Computed values

formula; space group; system; method; surface formation energy [J m-2]
MgSc2Pt2(100) slab; P4/mbm, #127; 3.7 Å thick film; TM; 1.74
ScIn4N5; Cm; (010) surface, 3.5 Å film; r2SCAN+D3(BJ)-ATM; 1.47
Co2NiCu2(110) slab; I4mm, #107; 6.9 Å thick film; EAM (force field); 1.81
MoRuGe4; P21/m; (100) surface, 18.9 Å film; r²SCAN; 1.19